Calculated properties

Formula & Space group & Case & Method & Result \\
\hline
BiIO$_{12}$Zn$_{6}$ & R$\bar{3}$, #148 & - & r²SCAN+rVV10 & density 6.56 g/cm³; energy above competing phases 23 meV/atom; cohesive energy 3.65 eV/atom \\
iridarsenite (iridium diarsenide) & - & (1 0 0) face & r2SCAN & surface energy 1.23 J/m2 \\
KS$_{4}$SiY & P2$_{1}$, #4 & P$_{\mathrm{S}}$ & r²SCAN+rVV10, against HSE06's band edges & defect's donor level, below the conduction-band bottom 2.05 eV; dopant acceptor level above the valence-band top 1.77 eV; defect's deepest level, from the nearer band edge 1.77 eV \\
CdTe$_{2}$Zn & Pna2$_{1}$, #33 & - & HSE06 & calculated band gap 1.92 eV \\
O$_{4}$PoTe & Pca2$_{1}$, #29 & - & DD-RSH-CAM with spin-orbit coupling & calculated band gap 2.95 eV \\
As$_{4}$Cs$_{3}$Ga$_{6}$Ge$_{7}$ & F$\bar{4}$3m, #216 & - & HSE06 & calculated band gap 0.00 eV \\
GaO$_{6}$Pr$_{2}$Sc & P2$_{1}$/c, #14 & - & r2SCAN & energy of formation -3.33 eV/atom \\
C$_{31}$F$_{96}$P$_{2}$S$_{15}$ & P1, #1 & - & HSE06 & calculated least direct gap 2.02 eV \\
copper(II) hydrogen sulfate (Cu(HSO$_{4}$)$_{2}$) & P2$_{1}$/c, #14 & (0 1 1) face & r²SCAN+U+rVV10 & surface energy 0.24 J/m2 \\
AsCa$_{15}$Hf$_{15}$LaO$_{48}$ & P1, #1 & - & r2SCAN & net moment 0.00 μB/atom \\
Ba2CuScO3Te & P4/nmm & - & r²SCAN+rVV10 & calculated band gap 1.43 eV \\
Lu2Ge2O7 & C2/m & (111) surface & r2SCAN & surface energy 1.25 J/m2 \\